First-principles data

Q: What does DFT (r2SCAN) give for Pt5Cu (Cmmm, orthorhombic)?
A: The particle elongation (Gibbs–Wulff construction) is 1.03, the particle flatness (Wulff model) is 1.01, the area-averaged γ of the equilibrium crystal shape (ECS) is 1.82 J/m2, the E_f of a 5 nm nanoparticle is 0.120 eV per atom and the sphericity of the equilibrium crystal shape is 0.93.

Task: estimate the DFT (r2SCAN) result for Ca5Ni3 (I4/mcm, tetragonal).
Answer: theoretical density 3.17 g/cc, signed distance to the hull of all other phases (positive above) 93 meV atom⁻¹, cohesive energy Ec 3.05 eV per atom and DOS at EF 0.61 per eV per atom

Q: What does r2SCAN+rVV10 give for Cs3Mg2Cl7 (I4/mmm, tetragonal)?
A: The shear modulus is 10 GPa and the modulus of elasticity in tension is 28 GPa.

Task: estimate the DFT (r2SCAN) result for Ca7Ce8CrRe8H48 (F-43m, cubic) (remark: the magnetic order is undecided).
Answer: largest atom-resolved magnetic moment 3.96 μB, saturation magnetisation μ_0M_s 0.18 T and energy change from FM to the most stable non-FM ordering 1 meV per magnetic atom

Task: estimate the RPBE result for Ca5Pd6Ge6 (Im-3m) (remark: −1.60 eV on another face).
Answer: RPBE Ead(CO) -0.82 eV

Q: What does a search for hops corrected in HSE06 (with a learned potential, which alone relaxed some or all structures) give for thortveitite-type cadmium diarsenate (C2/m, monoclinic) (remark: here with no correction for the supercell's size)?
A: The HSE06 diffusion barrier for interstitial copper along the most favourable path is 0.444 eV.

Q: What does r2SCAN+rVV10 give for Sr8As5Cl (I-4, tetragonal)?
A: The bulk modulus B is 38 GPa.

Q: What does r2SCAN+rVV10 give for diopside (calcium magnesium disilicate) (C2/c, monoclinic)?
A: The magnetic moment is 0.00 μB per atom.